Within r²SCAN+D3(BJ)-ATM, Ti substituting for In (next to 3 As and 1 Sb) in In8As7Sb (space group P-4m2) (1 in 16) (remark: doubtful: it includes the strain energy of another functional's geometry) is found to have a ΔE$_{sub}$ of 0.22 eV. Nb substituting for Ga in L12 Fe3Ga (space group Pm-3m) (1 in 8) was studied in DFT (r2SCAN), where its ΔE$_{sub}$ equals 1.89 eV. Within r²SCAN+D3(BJ), a sheet of TeSeF (space group P-1) (3 layers) is found to have a calculated bandgap of 0.00 eV. Within hybrid DFT (HSE06), a neutral barium vacancy (VBa) (7-fold site) in orthorhombic CdBa$_{2}$Sb$_{2}$ (space group Cmc2$_{1}$) (relative to the pure elements, supercell of 30 atoms) (remark: doubtful: it includes the strain energy of another functional's geometry) is found to have an E$_{form}$ of 4.55 eV.